DFT results

With r2SCAN meta-GGA, we obtain for InHOS (space group No. 11) a density of 4.324 g/cm³, a mean distance to the nearest neighbour of 1.603 Å, a lattice constant a of 6.015 Å, a lattice constant b of 3.671 Å, a lattice constant c of 6.086 Å and a β of the conventional cell of 110.5 °.
Calculations on NbZrSi₂As₂ (space group No. 99) with r2SCAN meta-GGA yield a density of 6.305 g/cm³, a mean distance to the nearest neighbour of 2.651 Å, a lattice constant a of 3.551 Å, a lattice constant c of 8.147 Å and a mean distance from the Zr site to its 9 nearest neighbours of 2.792 Å.
With r2SCAN meta-GGA, we obtain for PtV₂Ti₂ (space group No. 139) a density of 8.824 g/cm³, a mean distance to the nearest neighbour of 2.649 Å, a lattice constant a of 3.104 Å, a lattice constant c of 15.34 Å and a mean distance from the Pt site to its 8 nearest neighbours of 2.719 Å.
Calculations on RuLi (space group No. 187) with DFT (PBEsol) yield a density of 6.821 g/cm³, a mean distance to the nearest neighbour of 2.585 Å, a lattice constant a of 2.585 Å, a lattice constant c of 4.542 Å and a mean distance from the Ru site to its 12 nearest neighbours of 2.652 Å.
Calculations on CsC2 (space group I4/mmm) with r2SCAN meta-GGA yield a density of 2.920 g/cm³, a mean distance to the nearest neighbour of 1.872 Å, a lattice constant a of 4.888 Å, a lattice constant c of 7.470 Å and a mean distance from the C site to its first shell of neighbours of 1.254 Å.
With r2SCAN meta-GGA, we obtain for Ta4TiW5 (space group P4/mmm) a density of 16.90 g/cm³, a mean distance to the nearest neighbour of 2.781 Å, a lattice constant a of 3.218 Å, a lattice constant c of 16.04 Å and a mean distance from the Ti site to its 8 nearest neighbours of 2.765 Å.
Calculations on AgYPd2 (space group P4/mmm) with r2SCAN meta-GGA yield a density of 9.209 g/cm³, a mean distance to the nearest neighbour of 2.883 Å, a lattice constant a of 3.517 Å, a lattice constant c of 5.971 Å and a mean distance from the Ag site to its 8 nearest neighbours of 2.870 Å.
With r2SCAN meta-GGA, we obtain for AuScBa₂O₄ (space group No. 123) a density of 6.794 g/cm³, a mean distance to the nearest neighbour of 2.217 Å, a lattice constant a of 4.127 Å, a lattice constant c of 8.332 Å and a mean distance from the Au site to its 2 nearest neighbours of 1.994 Å.
With r2SCAN meta-GGA, we obtain for BiK₂Cs (space group No. 71) a density of 4.110 g/cm³, a mean distance to the nearest neighbour of 3.805 Å, a lattice constant a of 6.213 Å, a lattice constant b of 6.215 Å, a lattice constant c of 8.790 Å and a mean distance from the K site to its 6 nearest neighbours of 3.806 Å.
With r2SCAN meta-GGA, we obtain for CoCu₃ (space group No. 166) a density of 9.014 g/cm³, a mean distance to the nearest neighbour of 2.458 Å, a lattice constant a of 8.049 Å, a lattice constant c of 2.458 Å and a mean distance from the Co site to its 8 nearest neighbours of 2.462 Å.
With r2SCAN meta-GGA, we obtain for Al₂ZnMo (space group No. 119) a density of 6.171 g/cm³, a mean distance to the nearest neighbour of 2.609 Å, a lattice constant a of 3.690 Å, a lattice constant c of 8.512 Å and a mean distance from the Mo site to its 12 nearest neighbours of 2.747 Å.
With r2SCAN meta-GGA, we obtain for FeBa₂O₂F₂ (space group No. 139) a density of 5.529 g/cm³, a mean distance to the nearest neighbour of 2.384 Å, a lattice constant a of 4.115 Å, a lattice constant c of 14.21 Å and a mean distance from the Ba site to its 8 nearest neighbours of 2.720 Å.
Calculations on TiS (titanium(II) sulfide) (space group No. 189) with r2SCAN meta-GGA yield a density of 3.941 g/cm³, a mean distance to the nearest neighbour of 2.366 Å, a lattice constant a of 6.037 Å, a lattice constant c of 3.201 Å and a mean distance from the S site to its 5 nearest neighbours of 2.438 Å. In experiments on TiS (P63/mmc), the density is 4.57 g/cm³ (x-ray).
Calculations on YMgAl4 (space group F-43m) with r2SCAN meta-GGA yield a density of 3.146 g/cm³, a mean distance to the nearest neighbour of 2.900 Å, a lattice constant a of 7.757 Å and a mean distance from the Mg site to its 16 nearest neighbours of 3.252 Å. When YMgAl4 (MgZn2 type, P63/mmc) is measured, the density is 3.48 g/cm³ (X-ray density, X-ray diffraction).
With r2SCAN meta-GGA, we obtain for Ga3NO3 (space group R-3m) a density of 6.282 g/cm³, a mean distance to the nearest neighbour of 1.917 Å, a lattice constant a of 5.841 Å, a lattice constant c of 14.55 Å and a mean distance from the Ga site to its first shell of neighbours of 1.992 Å.
With r2SCAN meta-GGA, we obtain for chalcopyrite cadmium tin phosphide (space group No. 122) a density of 4.768 g/cm³, a mean distance to the nearest neighbour of 2.537 Å, a lattice constant a of 5.933 Å, a lattice constant c of 11.60 Å and a mean distance from the Cd site to its 4 nearest neighbours of 2.577 Å. As measured, it has a density of 4.85 g/cm³ (chalcopyrite, 298 K, X-ray) and a = 5.9 Å.